HSE06 run on TaPt6Al [P4/mmm, no. 123], Vac_Al^0, pure-element reservoirs, 32-atom supercell (remark: doubtful: it includes the strain energy of another functional's geometry) finished: formation energy = 3.31 eV
HSE06 run on YPd3AuB [P-31m], neutral Pd-on-Y antisite (18-fold site), 36-atom cell, from the pure elements (remark: doubtful: it includes the strain energy of another functional's geometry) finished: formation energy = 2.24 eV
rev-vdW-DF2 run on CaCuBN [P4/nmm, no. 129], Vac_Cu^0, pure-element reservoirs, 32-atom supercell (remark: doubtful: it includes the strain energy of another functional's geometry) finished: formation energy = 0.91 eV
r2SCAN+rVV10+SOC run on Pb4Cd2SnTe7 [Cm, no. 8], Cd_Pb^0 (site 2 of 4), pure-element reservoirs, 42-atom supercell (remark: doubtful: it includes the strain energy of another functional's geometry) finished: formation energy = 0.14 eV
r2SCAN+D3(BJ) run on HfZr3SeTe7 [Pm], neutral Te vacancy (site 4 of 7), 24-atom cell, from the pure elements finished: formation energy = 3.33 eV
PBEsol run on La2AuGa7 [P-4m2, no. 115], He_i^0, pure-element reservoirs, 30-atom supercell finished: formation energy = 1.89 eV
PBEsol run on SrZn2AlSi [I4mm], neutral Al vacancy, 25-atom cell, from the pure elements (remark: doubtful) finished: formation energy = 1.33 eV
HSE06 run on K3Cu3As2 [R-3m, no. 166], Vac_K^0 (18-fold site), pure-element reservoirs, 32-atom supercell (remark: doubtful: it includes the strain energy of another functional's geometry) finished: formation energy = 2.04 eV
r2SCAN run on TiCo2Pt [P4_2/mmc, no. 131], H_i^0, pure-element reservoirs, 32-atom supercell (remark: doubtful) finished: formation energy = 0.18 eV
PBEsol run on ordered In0.8Al0.2P0.4Sb0.6 [P1, no. 1], Vac_Sb^0 (site 3 of 3), pure-element reservoirs, 30-atom supercell (remark: doubtful) finished: formation energy = 2.02 eV
SevenNet-l3i5 (machine-learned potential) run on BaSrTe2 [R3m], neutral Sr vacancy, 28-atom cell, from the pure elements finished: formation energy = 3.95 eV
PBEsol run on Zr2GaN [P6_3/mmc, no. 194], Ga_i^0, pure-element reservoirs, 32-atom supercell (remark: doubtful) finished: formation energy = -0.03 eV
vdW-DF2 run on Mg8LaZn4 [I4/mmm, no. 139], Zn_La^0, pure-element reservoirs, 52-atom supercell (remark: doubtful: it includes the strain energy of another functional's geometry) finished: formation energy = 1.89 eV
r2SCAN run on TaPtAl [F-43m, no. 216], Vac_Al^0, pure-element reservoirs, 24-atom supercell finished: formation energy = 4.35 eV
r2SCAN+rVV10+SOC run on ordered PbS0.5Se0.375Te0.125 [P-1, no. 2], Te_S^0 (site 1 of 2), pure-element reservoirs, 32-atom supercell (remark: doubtful: it includes the strain energy of another functional's geometry) finished: formation energy = 0.52 eV
PBEsol run on Hf6NiSe2 [P31m, no. 157], Ni_i^0, pure-element reservoirs, 27-atom supercell finished: formation energy = 1.24 eV
rVV10 run on ordered Hf0.5Ti0.5S2 [P2_1/m, no. 11], Vac_S^0 (next to 3 Ti), pure-element reservoirs, 36-atom supercell finished: formation energy = 2.01 eV
PET-MAD-S 1.6+D3(BJ) (machine-learned potential) run on Ga6AlAs6Sb [R3m, no. 160], Ga_As^0 (site 1 of 6), pure-element reservoirs, 42-atom supercell finished: formation energy = 1.89 eV
HSE06 run on SrAg2GaSn [Imm2, no. 44], Ag_Ga^0, pure-element reservoirs, 25-atom supercell (remark: doubtful: it includes the strain energy of another functional's geometry) finished: formation energy = 0.60 eV
PET-OMat-S (machine-learned potential) run on Ba6S5Te [C2/m], neutral Ba vacancy (site 2 of 2), 36-atom cell, from the pure elements finished: formation energy = 5.80 eV
PBEsol run on In6AlPSb6 [P1], neutral In vacancy (site 2 of 6), 28-atom cell, from the pure elements (remark: doubtful) finished: formation energy = 2.51 eV
PBEsol run on TiNbCAs [P6_3mc, no. 186], Vac_Nb^0, pure-element reservoirs, 32-atom supercell finished: formation energy = 4.83 eV
BEEF-vdW run on CeAl2Ge2 [P-3m1, no. 164], Vac_Ce^0, pure-element reservoirs, 30-atom supercell (remark: doubtful: it includes the strain energy of another functional's geometry) finished: formation energy = 2.22 eV
r2SCAN run on MnCo3Ga2 [P-3m1, no. 164], Vac_Co^0 (next to 5 Ga and 3 Mn), pure-element reservoirs, 36-atom supercell finished: formation energy = 0.72 eV
r2SCAN run on BaPtSi3 [I4mm, no. 107], Pt_Si^0 (5-fold site), pure-element reservoirs, 25-atom supercell finished: formation energy = -1.20 eV
PBEsol run on Ti6ZnBi [Pm-3], neutral Bi-on-Zn antisite, 32-atom cell, from the pure elements finished: formation energy = -0.27 eV
r2SCAN run on Pd7InSb2As2 [C2/m, no. 12], As_Pd^0 (12-fold site), pure-element reservoirs, 48-atom supercell finished: formation energy = 1.61 eV
PBEsol run on Cd4S3Se [Pm], neutral Cd vacancy (site 2 of 4), 32-atom cell, from the pure elements finished: formation energy = 3.98 eV
PBEsol run on BaTiNiP2 [I-4m2, no. 119], Ti_Ni^0, pure-element reservoirs, 25-atom supercell finished: formation energy = 0.55 eV
LDA run on NbTi3O8 [Pmm2, no. 25], Ti_i^0, pure-element reservoirs, 24-atom supercell (remark: doubtful: it includes the strain energy of another functional's geometry) finished: formation energy = 0.97 eV
PBEsol run on Au8CuSn2 [Immm, no. 71], Cu_Au^0 (12-fold site), pure-element reservoirs, 33-atom supercell finished: formation energy = -0.09 eV
r2SCAN run on RbAg2PS2Se2 [C2, no. 5], Se_S^0, pure-element reservoirs, 32-atom supercell finished: formation energy = 0.29 eV